Computed values

crystal  case  method  remark  result
perovskite polymorph of SrTiO3  (001) film at +1% biaxial strain, space group Ima2  r2SCAN+rVV10  not checked against measurements  effective coordination number of Ti 5.8; largest displacement of Ti from its ideal site 0.12 Å; largest displacement of O from its ideal site 0.15 Å
TiO2 in the rutile structure with Ti partially replaced by Ga and Ta (2 and 2, respectively, in 8 formula units)  minimum-energy configuration among those examined, no residual stress, sp. gr. Cm  r2SCAN+rVV10  not checked against measurements  effective coordination number of Ti 5.8; largest displacement of Ti from its ideal site 0.14 Å; mean bond length of Ga 1.983 Å; shortest bond of Ga 1.941 Å; effective coordination number of Ga 5.9; largest displacement of Ga from its ideal site 0.05 Å